Calculated properties

## Ca3W2N6 (space group I4/mmm, No. 139)
MACE-MPA-0 (machine-learned potential) results
ΔEf: -0.97 eV per atom

## Ca2MnN3 (space group P-1, No. 2)
PBEsol+DMFT results
largest local d moment surviving at long times in the paramagnet: 0.592 μ_B
largest unscreened (instantaneous) d-shell local moment: 1.895 μ_B
m*/m_band: 1.639

## HfTa2NbN4 (space group P3m1, No. 156)
r2SCAN results
a: 2.992 Å
c-axis length: 11.17 Å

## YCu3Al2 (space group P6/mmm), neutral Al vacancy, 54-atom cell, from the pure elements
rev-vdW-DF2 results
remark: doubtful: it includes the strain energy of another functional's geometry
E_f: 1.46 eV

## Tl2ZrSe3 (space group P21/m, No. 11), point defect V_{Se}[0] (3-fold site), 24 atoms per supercell
HSE06 results
theoretical widest DOS gap near the Fermi level EF: 1.192 eV
theoretical HOMO-LUMO energy gap ΔEHL: 0.383 eV

## Nb2FePd(110) surface (space group P4/mmm, No. 123), t_film = 7.9 Å
HISS results
density of states within about 0.2 eV of the Fermi energy: 0.572 states/eV per atom

## Pd2NiTe6 (space group P-31m), (10-10) surface, 17.9 Å film
r²SCAN+rVV10 results
work function φ: 4.78 eV

## LaNiAl4Ge2(10-10) surface (space group R-3m, No. 166), t_film = 5.9 Å
MS0 results
density of states within about 0.2 eV of the Fermi energy: 0.474 states/eV per atom

## MnFeAl (space group I4mm, No. 107)
PBEsol results
a: 2.654 Å
c-axis length: 9.490 Å
crystal density: 6.845 g/cc
mean nearest-neighbor separation: 2.391 Å
minimum interatomic distance: 2.341 Å

## Ba4Bi2O (space group P21/m, No. 11), point defect V_{Ba}[0] (site 3 of 3), 28 atoms per supercell
PBEsol+D3 results
M_tot per cell: 0.001 μ_B
maximum atom-resolved spin moment: 0.000 μ_B

## Sc5Sb4Te (space group I4/m), (001) surface, 11.6 Å film
PET-OMat-S (machine-learned potential) results
E_surf: 0.44 J m-2

## SrRuCoAs2 (space group I-4m2, No. 119), point defect K_{Sr}, 1/5 substitution
HSE06 results
substitution energy E_sub: 1.29 eV

## CaNi2Cu4(100) surface (space group I4/mmm, No. 139), t_film = 9.3 Å
HSE06 results
remark: doubtful: it includes the strain energy of another functional's geometry
E_surf: 1.18 J m-2

## KCrS2O8 (space group P-3, No. 147), point defect N_{O} (4-fold site), 1/24 substitution
r²SCAN+rVV10 results
maximum atom-resolved spin moment: 2.548 μ_B

## Si7Ge3Sn4 (space group P1, No. 1), point defect V_{Si}[0] (site 7 of 7), 28-atom host supercell, chemical potentials taken from the elemental phases
PBEsol results
remark: doubtful: a label or description may not fit the structure that was computed
E_f: 0.54 eV

## Ba2ZrTiO6 (space group Fm-3m, No. 225), point defect Zr_{Ba}[0], 30-atom host supercell, chemical potentials taken from the elemental phases
GAM results
remark: doubtful: it includes the strain energy of another functional's geometry
E_f: 3.07 eV

## MnCo5Ge3 (space group P63/mcm, No. 193), point defect Zn_{Co} (11-fold site), 1/20 substitution
BEEF-vdW results
remark: not the ground state; doubtful: the cells may differ in a second way, such as a distortion that only some of them made, so their differences needn't come from the stated change
density of states within about 0.4 eV of the Fermi energy: 0.922 states/eV per atom
spin polarization around the Fermi energy: -28.42 %
M_tot per cell: 22.67 μ_B

## NaTiS2, (11-20) film, about 10 Å thick
PBEsol results
density of states within about 0.2 eV of the Fermi energy: 0.446 states/eV per atom

## Ag2HgGeS3Se (space group Cm, No. 8)
PBEsol results
V/N: 23.2 Å³ per atom

## CsLaSTe (space group R3m), (11-20) surface, 8.9 Å film
PBEsol results
E_surf: 0.45 J m-2

## Cd2HgTe3 (space group Imm2), (010) surface, 20.7 Å film
HSE06 results
mean nearest-neighbor separation: 2.813 Å
vertical distance between the film's topmost and bottommost nuclei: 19.00 Å
minimum interatomic distance: 2.776 Å

## Pd3Se(110) surface (space group Cmcm, No. 63), t_film = 9.1 Å
r²SCAN+SOC results
work function φ: 5.00 eV

## Y3PSb2(100) surface (space group I4/mmm, No. 139), t_film = 4.2 Å
PBEsol results
E_surf: 1.05 J m-2

## ScRuIn, (10-10) surface slab, ≈11-Å-thick layer with the outermost In substituted by Ge, indices in the ordered crystal's lattice basis
HSE03 results
density of states within about 0.2 eV of the Fermi energy: 0.551 states/eV per atom